Simulation summary

[SevenNet-l3i5 (machine-learned potential)] Y8In3GaO2 (Pm, No. 6): energy relative to the composition-weighted average of Y4In2O and Y4Ga2O in their P21/m forms = -8.795 meV atom⁻¹